orthorhombic Ni₂Ta₂GeSi (Pmc2₁), Ga(Si), site fraction 1/4 / optPBE-vdW (remark: doubtful: it includes the strain energy of another functional's geometry) / substitution energy E_sub: 0.94 eV
rhombohedral RhTi₂N (R-3m), C(N), site fraction 1/7 / r²SCAN / substitution energy E_sub: 1.70 eV
tetragonal Ni₅GeSi (P4/mmm), Ga(Ge), site fraction 1/4 / AM05 (remark: doubtful: it includes the strain energy of another functional's geometry) / substitution energy E_sub: 0.10 eV
MoNbS₂Se₂, Te(S) (next to 1 Mo and 2 Nb) in a sheet, site fraction 1/12 / r²SCAN / substitution energy E_sub: 1.09 eV
Y2TeSe (P63/mmc), I substituting for Se, 1 in 8 / r2SCAN+D3(BJ)-ATM+SOC (remark: doubtful: it includes the strain energy of another functional's geometry) / substitution energy E_sub: 2.75 eV
Ti2W (P-3m1), Ta substituting for Ti, 1 in 36 / r2SCAN+SOC / substitution energy E_sub: -0.13 eV
tetragonal Au₂Nb₃ (I4/mmm), Ti(Nb) (next to 2 Au and 12 Nb), site fraction 1/15 / rev-vdW-DF2 (remark: doubtful: it includes the strain energy of another functional's geometry) / substitution energy E_sub: 0.12 eV
Ni3Fe (P63/mmc), Al substituting for Fe, 1 in 6 / SevenNet-l3i5 (machine-learned potential) / substitution energy E_sub: -1.29 eV
trigonal TiZr₅N₆ (P-3m1), Sn(Ti), site fraction 1/4 / r²SCAN / substitution energy E_sub: 6.47 eV
cubic IrMoV₂ (Fm-3m), Ni(Ir), site fraction 1/8 / GGA-PBEsol / substitution energy E_sub: 1.02 eV
monoclinic Zn₂Pt₇Sr₃ (C2/m), Ga(Zn), site fraction 1/6 / HSE / substitution energy E_sub: -0.53 eV
trigonal SbS (P-3m1), Si(Sb) (site 2 of 3), site fraction 1/24 / optB88-vdW (remark: doubtful: it includes the strain energy of another functional's geometry) / substitution energy E_sub: 0.57 eV
hexagonal SnZnY (P6₃/mmc), Cd(Sn), site fraction 1/12 / r²SCAN (remark: doubtful) / substitution energy E_sub: 1.03 eV
Cd4HgSeTe4 (Cm), Ga substituting for Cd (site 4 of 4), 1 in 12 / optB86b-vdW (remark: doubtful: it includes the strain energy of another functional's geometry) / substitution energy E_sub: 0.62 eV
monoclinic Nb₆C₅ (C2/m), Pb(Nb) (site 2 of 2), site fraction 1/18 / HSE / substitution energy E_sub: 7.46 eV
monoclinic NbHf₃Sc₂N₆ (C2/m), C(N) (site 1 of 2), site fraction 1/18 / HSE / substitution energy E_sub: 1.44 eV
tetragonal GaAg₂ScS₄ (I-4), Hg(Ga), site fraction 1/5 / GGA-PBEsol / substitution energy E_sub: 2.38 eV
tetragonal MoGe₂, Sc(Ge), site fraction 1/18 / GGA-PBEsol / substitution energy E_sub: -0.13 eV
MgPdNiO4 (Imma), Pt substituting for Pd, 1 in 4 / GGA-PBEsol / substitution energy E_sub: -0.24 eV
orthorhombic OsBr₄ (Cmmm), Fe(Os), site fraction 1/6 / HSE (remark: doubtful: it includes the strain energy of another functional's geometry) / substitution energy E_sub: -1.09 eV
hexagonal SrLiP (P-6m2), Lu(Sr), site fraction 1/8 / GGA-PBEsol (remark: doubtful) / substitution energy E_sub: 0.53 eV
Hf4RhZn (P4/mmm), Nb substituting for Hf (13-fold site), 1 in 16 / GGA-PBEsol / substitution energy E_sub: 0.60 eV
tetragonal Ni₂B (I4/mcm), Ta(Ni), site fraction 1/16 / BEEF-vdW (remark: doubtful: it includes the strain energy of another functional's geometry) / substitution energy E_sub: 0.10 eV
trigonal Ti₉HfGe₆ (P312), C(Ge), site fraction 1/12 / SOGGA (remark: doubtful: it includes the strain energy of another functional's geometry) / substitution energy E_sub: 2.15 eV